Simulation summary

Compound & Space group & Theory & Remark & Static permittivity (at 0 K) \\
\hline
calcium zirconium oxide Ca3Zr2O7 & Cmc21, orthorhombic & PBEsol & not checked against measurements & 26 \\
orthorhombic perovskite SrSnO3 & Pnma, orthorhombic & PBEsol & - & 17 \\
YAlO3 perovskite & - & LDA & - & 16 \\
barium zirconium oxide BaZrO3 & I4/mcm, tetragonal & r2SCAN+rVV10 with PBEsol's Born charges and ε∞ & its symmetry isn't settled & 49 \\
anatase TiO2 & - & r2SCAN+rVV10 with PBEsol's Born charges and ε∞ & this method missed its lab check & 48 \\
calcium tin oxide Ca2SnO4 & Pbca, orthorhombic & r2SCAN+rVV10 with PBEsol's Born charges and ε∞ & - & 12 \\
tetragonal GeO2 & - & LDA & the same calculation in r2SCAN+rVV10 missed its lab check & 13 \\
Ca2TiO4 & Pbca & r2SCAN+rVV10 with PBEsol's Born charges and ε∞ & this method missed its lab check & 55 \\